Simulation summary

## Tl3Mg2F7 (I4/mmm)
r²SCAN results
formation energy: -2.9 eV per atom

## Pd3Au13 (311) surface (C2/m)
r²SCAN results
work function: 5.2 eV

## RbMg(CO3)F (0001) surface (P-62m)
r²SCAN results
surface energy: 0.5 J/m²

## full-Heusler ScPd2Sn, V_Pd^{0}
r2SCAN with the RPA's correction results
energy of a vacancy of Pd with the RPA's correction: 1.39 eV